SmBi3O6 (samarium bismuth oxide) (space group Ia-3), (111) facet
functional: DFT-r2SCAN
surface energy γ: 0.50 J/m²

(11-20)-oriented CaAl2As2O7 surface (space group R-3c)
functional: DFT-r2SCAN
surface energy γ: 0.70 J/m²

Ta3Co intermetallic (space group Pm-3n), (111) facet
functional: DFT-r2SCAN
surface energy γ: 2.78 J/m²

GdBiCr2O8 (gadolinium bismuth chromium oxide) (space group Imm2), (310) facet
functional: r²SCAN+U
surface energy γ: 0.56 J/m²

Li3NiGa intermetallic (space group R3m), (0001) facet, no spin
functional: DFT-r2SCAN
surface energy γ: 0.61 J/m²

inverse perovskite Ba3PbO (space group Pm-3m), (100) surface
functional: r²SCAN+rVV10
surface energy γ: 0.75 J/m²

CoBe3 intermetallic (space group I4/mmm), (112) facet
functional: DFT-r2SCAN
surface energy γ: 2.57 J/m²

CaMo5O8 (calcium molybdenum oxide) (space group P21/c), (010) facet
functional: DFT-r2SCAN
surface energy γ: 1.18 J/m²

Lu12BiSb3O28 (space group C2/m), (40-1) surface
functional: DFT-r2SCAN
surface energy γ: 1.19 J/m²

C6ON4 (space group P21/c), (110) surface
functional: r²SCAN+rVV10
surface energy γ: 0.16 J/m²

Ti2MoGe6 (titanium molybdenum germanide) (space group C222), (131) facet
functional: DFT-r2SCAN
surface energy γ: 1.35 J/m²

Ba8La15ScO32 (barium lanthanum scandium oxide) (space group R-3m), (21-31) facet
functional: DFT-r2SCAN
remark: perhaps lowered by a distortion
surface energy γ: 0.91 J/m²

ZnInGaS4 (space group I-4), (100) surface
functional: r²SCAN+rVV10
surface energy γ: 0.74 J/m²

MgInBr3 (space group Pnma), (100) surface
functional: r²SCAN+rVV10
surface energy γ: 0.27 J/m²

PtAu2Sn4 (space group C2/m), (100) surface
functional: RPBE
surface energy γ: 0.52 J/m²

IrIn (space group C2/m), (51-1) surface
functional: DFT-r2SCAN
surface energy γ: 1.36 J/m²

TiVO3 (titanium vanadium oxide) (space group R-3), (01-12) facet
functional: DFT-r2SCAN
surface energy γ: 1.39 J/m²

BaLa2Te4 (barium lanthanum telluride) (space group Pnma), (102) facet
functional: DFT-r2SCAN
surface energy γ: 0.49 J/m²

Tl4Nb4O13 (thallium niobium oxide) (space group Pmma), (100) facet
functional: DFT-r2SCAN
surface energy γ: 0.73 J/m²

SrIr (space group R-3m), (0001) surface
functional: r²SCAN+rVV10
surface energy γ: 0.31 J/m²

(103)-oriented defect chalcopyrite ZnGa2Te4 surface
functional: r²SCAN+rVV10
surface energy γ: 0.53 J/m²

Ti2Mn3Si (titanium manganese silicide) (space group P63/mmc), (11-20) facet
functional: DFT-r2SCAN
surface energy γ: 2.10 J/m²

Ba4Fe4O11 (barium iron oxide) (space group Amm2), (100) facet
functional: DFT-r2SCAN
remark: perhaps lowered by a distortion
surface energy γ: 0.71 J/m²

CdZn3Te4 (space group P-43m), (100) surface
functional: r²SCAN+rVV10
surface energy γ: 0.50 J/m²